Calculated properties

CuBiO2 [R-3m]; PBE; volume 13.6 Å³/atom
AgLi2F3 [Immm], at 4.5 GPa; PBEsol; volume 10.2 Å³/atom